Relaxed structures from a DFT study of the aqueous equilibrium [Cr(C2H8N2)(H2O)4]³⁺ ⇌ [Cr(C2H8N2)(OH)(H2O)3]²⁺ + H⁺; ligand, in any protonation state: ethylenediamine

They can include metastable forms and fragments. Learned potentials proposed many of the starting structures.

A dissolved species (2 C, 1 Cr, 15 H, 2 N and 4 O atoms, charge +2, quartet), relaxed in B3LYP-D4 in a continuum of water:
24
pbc="F F F"
Cr -0.569 -0.133 -0.372
N 1.229 0.821 -0.744
C 2.121 0.694 0.439
C 1.926 -0.691 1.031
N 0.468 -0.897 1.243
H 1.655 0.368 -1.559
H 1.102 1.806 -0.995
H 1.827 1.465 1.165
H 3.172 0.863 0.162
H 2.482 -0.802 1.973
H 2.274 -1.462 0.329
H 0.262 -1.89 1.384
H 0.167 -0.418 2.098
O -1.457 0.822 -1.975
O -1.116 1.506 0.797
O -0.099 -1.558 -1.485
O -2.301 -1.062 0.237
H -2.611 -1.8 -0.316
H -1.419 2.309 0.338
H -0.352 -2.432 -1.151
H -1.709 0.242 -2.713
H -1.752 1.352 1.516
H -2.223 1.395 -1.801
H -3.076 -0.498 0.402

A dissolved species (2 C, 1 Cr, 17 H, 2 N and 5 O atoms, charge +2, quartet), relaxed in B3LYP-D4 in a continuum of water:
27
pbc="F F F"
Cr 0.77 -0.155 -0.981
N -1.5 1.674 1.122
C -1.951 0.385 1.716
C -0.868 -0.678 1.757
N -0.485 -1.195 0.419
H -0.702 2.066 1.637
H -2.255 2.369 1.151
H -2.29 0.587 2.741
H -2.814 0.042 1.128
H 0.031 -0.3 2.264
H -1.264 -1.505 2.366
H -0.01 -2.092 0.56
H -1.338 -1.438 -0.096
O 1.487 1.034 0.539
O 0.034 -1.478 -2.371
O 1.996 0.631 -2.192
O 2.248 -1.578 -0.564
O -0.673 1.039 -1.325
H 0.692 -1.829 -2.995
H 2.445 -1.797 0.362
H 1.58 1.026 -2.973
H -0.422 1.781 -1.895
H 2.02 0.585 1.218
H 3.104 -1.368 -0.976
H 2.042 1.759 0.203
H -0.681 -1.108 -2.917
H -1.198 1.541 0.1

A dissolved species (2 C, 1 Cr, 15 H, 2 N and 4 O atoms, charge +2, quartet), relaxed in B3LYP-D4 in a continuum of water:
24
pbc="F F F"
Cr 0.543 -0.298 0.308
N -0.558 -0.693 -1.399
C -1.701 0.255 -1.488
C -2.245 0.468 -0.086
N -1.109 0.843 0.796
H 0.013 -0.649 -2.249
H -0.901 -1.656 -1.331
H -1.32 1.201 -1.898
H -2.48 -0.127 -2.163
H -3.026 1.243 -0.077
H -2.678 -0.465 0.304
H -0.884 1.837 0.677
H -1.365 0.726 1.781
O 1.345 1.356 -0.68
O -0.136 -1.825 1.141
O 2.145 -1.387 -0.412
O 1.526 0.31 2.007
H 1.6 2.127 -0.145
H 2.078 1.203 -1.3
H -0.239 -1.748 2.102
H 2.311 -2.226 0.051
H 3.006 -0.939 -0.484
H 2.341 0.827 1.884
H 1.734 -0.38 2.661

A dissolved species (2 C, 1 Cr, 15 H, 2 N and 4 O atoms, charge +2, quartet), relaxed in B3LYP-D4 in a continuum of water:
24
pbc="F F F"
Cr 0.32 0.016 -0.596
N -0.405 1.43 0.727
C -0.955 0.754 1.933
C -0.056 -0.425 2.262
N 0.098 -1.242 1.029
H 0.381 2.034 0.987
H -1.11 2.042 0.304
H -1.021 1.452 2.781
H -1.969 0.407 1.69
H 0.943 -0.076 2.558
H -0.473 -1.024 3.084
H 0.891 -1.883 1.12
H -0.732 -1.828 0.891
O 0.881 -1.567 -1.785
O 2.069 0.473 -0.12
O -1.657 -0.402 -1.125
O 0.354 1.349 -2.166
H 1.736 -1.983 -1.577
H 2.744 -0.015 -0.617
H -2.192 0.319 -1.5
H 1.238 1.611 -2.476
H -1.804 -1.172 -1.699
H -0.167 1.138 -2.96
H 0.886 -1.408 -2.744

A dissolved species with 12 outer waters (2 C, 1 Cr, 39 H, 2 N and 16 O atoms, charge +2, quartet), relaxed in B3LYP-D4 in a continuum of water:
60
pbc="F F F"
Cr 0.142 0.032 0.529
N -0.52 1.646 1.669
C -1.052 1.165 2.968
C -0.17 0.024 3.445
N -0.067 -0.967 2.344
H 0.28 2.271 1.831
H -1.225 2.197 1.174
H -1.082 1.977 3.709
H -2.08 0.809 2.805
H 0.843 0.388 3.665
H -0.576 -0.436 4.358
H 0.714 -1.607 2.513
H -0.913 -1.542 2.307
O 0.653 -1.699 -0.415
O 1.974 0.417 0.982
O -1.811 -0.353 0.152
O 0.269 1.156 -1.159
H 1.622 -1.936 -0.457
H 2.556 0.413 0.206
H -2.336 0.319 -0.367
H 1.189 1.363 -1.515
H -2.09 -1.26 -0.165
H -0.281 0.864 -1.934
H 0.248 -1.866 -1.312
O -1.315 3.503 -0.871
H -0.614 2.836 -1.031
H -1.21 4.16 -1.575
O -5.807 1.87 -0.991
H -6.33 1.635 -1.774
H -6.186 1.334 -0.276
O -2.518 -2.774 -0.725
H -1.961 -3.32 -0.125
H -1.979 -2.713 -1.544
O -3.112 1.456 -1.303
H -2.647 2.31 -1.139
H -4.081 1.613 -1.195
O -0.66 -2.117 -2.695
H -0.278 -2.565 -3.464
H -0.951 -1.223 -3
O 3.099 -1.601 2.289
H 3.888 -1.326 2.779
H 2.714 -0.765 1.896
O -0.559 -3.911 0.904
H -0.187 -4.752 0.598
H 0.001 -3.219 0.493
O 2.636 1.776 -2.096
H 3.308 1.077 -1.88
H 2.633 1.842 -3.062
O 2.305 2.762 2.225
H 2.62 3.4 1.568
H 2.269 1.892 1.74
O 4.436 -0.129 -1.417
H 5.074 0.189 -0.759
H 4.055 -0.953 -1.029
O -1.42 0.442 -3.137
H -1.385 0.922 -3.978
H -2.203 0.791 -2.642
O 3.238 -2.338 -0.297
H 3.507 -3.245 -0.506
H 3.332 -2.231 0.686
